* amorphous form of InGaZnO₄, Zn atom (bonded to 4 O; 3.72 Å from the defect) at an O vacancy (charge 0; the missing O was bonded to 1 In, 1 Ga and 1 Zn; nearest metals Ga at 1.7 Å, Zn at 1.8 Å, In at 2.4 Å, Zn at 3.2 Å and In at 3.4 Å): r2SCAN (remark: such values missed their lab check; a learned potential made the glass) ⁶⁷Zn NMR quadrupolar coupling parameter C_Q 17.6 MHz, quadrupolar asymmetry parameter η_Q 0.87